[HSE06] NaAl(SeO4)2 (C2/m): calculated least direct gap = 5.60 eV, calculated band gap with spin-orbit coupling = 5.35 eV
[r2SCAN+rVV10] C2H10Ce2F10N2 (C2/c): mean Bader basin volume (N) = 12.6 Å³, mean Bader basin volume (H) = 3.4 Å³, mean Bader basin volume (Ce) = 13.8 Å³, mean Bader basin volume (C) = 7.6 Å³, mean Bader basin volume (F) = 13.5 Å³
[r²SCAN] monoclinic AgCr5S8 (P21/m, #11): electron mass (along b) = 2.4 m_e, electron mass (at 13° from [10−1]) = 5.7 m_e, electron mass (at 26° from [101]) = 7.6 m_e
[r²SCAN] monoclinic La2Mg3Pd2 (C2/m, #12): plasma frequency = 3.39 eV, rms Fermi velocity = 4.19 ×10⁵ m/s, resistivity times mean free path = 19.4 ×10⁻¹⁶ Ω m², lowest plasma frequency = 2.45 eV, highest plasma frequency = 4.15 eV, resistivity times mean free path along best axis = 13.9 ×10⁻¹⁶ Ω m²
[HSE06] triclinic MnC6O6N2H6S2F6 (P-1, #2): calculated band gap = 5.8 eV
[r²SCAN] monoclinic RaSi(PO4)2 (C2/m, #12): volume = 13 Å³/atom
[r2SCAN+rVV10] orthorhombic CaAg2SnSe4 (I222, #23): elastic constant (C44) = 3.9 GPa, elastic constant (C55) = 10.8 GPa, elastic constant (C66) = 3.2 GPa
[r2SCAN+rVV10] triclinic C14H12ClIN2O3 (P-1, #2): distance to the next valence band = 0.06 eV
[r²SCAN] orthorhombic NaLiPdSe2 (Cmc21, #36): calculated band gap = 0.9 eV
[r²SCAN] tetragonal MgPd5Cu2 (I4/mmm, #139): mean Bader charge (Mg) = 1.61 e, mean Bader charge (Pd) = -0.38 e, mean Bader charge (Cu) = 0.14 e
[r2SCAN+rVV10] tetragonal LaCuSb2 (P4/nmm, #129): electrons per atom (filled shells, La 5d) = 2.3, band centre from the Fermi level (filled shells, La 5d) = -2.66 eV, electrons per atom (filled shells, La 4f) = 0.2, band centre from the Fermi level (filled shells, La 4f) = -1.52 eV, electrons per atom (filled shells, Cu 3d) = 9.8, band centre from the Fermi level (filled shells, Cu 3d) = -3.06 eV
[r2SCAN+U+rVV10] monoclinic Tl2NiI6 (C2/m, #12): formation energy = -0.3 eV/atom
[r²SCAN] tetragonal Sc5CoAl4 (P4/mmm, #123): resistivity times mean free path along worst axis = 38.5 ×10⁻¹⁶ Ω m², spin polarisation of current = 24 %
[r²SCAN] La2PtCuZn4 (Amm2): wavelength (dip in reflectance) = 740 nm, reflectance (dip in reflectance) = 54 %
[r2SCAN+rVV10] tetragonal TlCu2MnTe4 (I-42m, #121): calculated whole band gap of the insulating spin = 0.41 eV
[r²SCAN] tetragonal Hf2TiZnN (P4/mmm, #123): states at the Fermi level per eV per atom of its element (Hf 5d) = 0.67, states at the Fermi level per eV per atom of its element (Ti 3d) = 0.73, states at the Fermi level per eV per atom of its element (Zn 3d) = 0.023, states at the Fermi level per eV per atom of its element (N 2p) = 0.056